Computed values

AcPd2As2 (space group I4/mmm)
functional: r²SCAN
density: 9.53 g/cm³
energy above competing phases: 36 meV/atom
cohesive energy: 4.46 eV/atom
states at Fermi level: 0.30 per eV per atom

Ag2In2SiS6 (space group Cc)
functional: HSE
calculated band gap: 2.09 eV
experiment: band gap 2.41 eV (monoclinic)

RhVO4 (space group I41md)
functional: HSE
calculated least direct gap: 1.49 eV
density: 6.03 g/cm³
energy above competing phases: 94 meV/atom

Fe5Co6Si(123) (space group Immm)
functional: r²SCAN
surface energy: 2.55 J/m²

WAlGe (space group P3212)
functional: r²SCAN
bulk modulus: 191 GPa

Nb12Al3C8 (space group P63/mcm)
functional: r²SCAN
shear modulus: 142 GPa
Young's modulus: 348 GPa

Ca2Ag3SbO6 (space group C2/m)
functional: HSE
formation energy: -1.58 eV per atom

PdTi8Sn15O48 (space group Cmm2)
functional: HSE
calculated band gap: 3.19 eV